Computed values

Zr3NiPt2In2Sb (space group Imm2) / r²SCAN / V/N: 20.9 Å3/atom
Fe12CN2 (space group C2/c, monoclinic) / r²SCAN / V/N: 10.7 Å3/atom